Calculated properties

With HSE06 (partly with r2SCAN force constants) + T-matrix and Boltzmann transport, we obtain for a Cr dopant on a Si site in zinc-blende carborundum (neutral, 2 unpaired electrons) (remark: the same calculation in r2SCAN missed its lab check; leaves out scattering by the defect's spin or reorientation; may not be converged in the phonon mesh; from a small supercell, whose images affect the defect strongly) a threshold defect concentration (lowering the lattice thermal conductivity at 300 K by 10%) of 6.3e+18 cm⁻³ and a threshold defect concentration (lowering the lattice thermal conductivity at 300 K by 50%) of 1.4e+20 cm⁻³.